Simulation summary

At the one-shot HSE06 on r2SCAN+rVV10 orbitals and geometries level, a T-phase (P42/nmc) Hf0.5Zr0.5O2 (101) film with 6 layers of metal ions and vacuum on both sides (indexed on a 3.6 × 3.6 × 5.2 Å cell, Hf and Zr in alternate planes, bare, doped with 1 Ca for Hf and 1 O vacancy per 45 Å² cell, dopants in the second cation layer) (remark: the same calculation in r2SCAN+rVV10 missed its lab check; the doped film is only metastable; the doped film is only metastable with the dopants in the middle; includes a rearrangement of a face with the dopants in the middle) shows a Ca segregation energy from the middle of the slab, negative values favourable of -0.865 eV per Ca.